| formula | case | functional | remark | transition level above valence band of amorphous In2O3 (0/-1) [eV] |
|---|---|---|---|---|
| oxygen interstitial close to the amorphous HfO2/amorphous In2O3 interface | 2.4 Å into the amorphous HfO2 from interface 1, bonded to 1 Hf + 2 O at charge +2, bonded to 2 Hf + 2 In at charge -2 | TASK | one site in one model; a metastable level in HSE06; the defect moves or rebonds away from this site; the same calculation in HSE06 missed its lab check | 1.10 |